DFT results

Formula	Theory	Remark	Result
amorphous Si0.38Al0.37Y0.25O0.68N0.68	r2SCAN+rVV10	a learned potential made the glass	density 3.691 g/cm³; Young's modulus 157 GPa; mean coordination of the cations 4.65; mean bond length 1.984 Å; formation energy -2.30 eV/atom
amorphous H40N30B20Si10 at 1.727 g/cm³	r2SCAN with HSE06's shift	a learned potential made the glass; this method failed a lab check: refractive index	refractive index at 633 nm 1.790
amorphous Al0.39Si0.35B0.26O1.39N0.19	r2SCAN+rVV10	a learned potential made the glass	density 2.518 g/cm³; Young's modulus 92.4 GPa; mean coordination of the cations 3.83; mean bond length 1.655 Å; formation energy -2.68 eV/atom
amorphous Si oxynitride with 17% N	r²SCAN	a learned potential made the glass	static dielectric constant 4.42